TlYS2 [R-3m] was studied in PBEsol, where its volume equals 25 A^3/atom.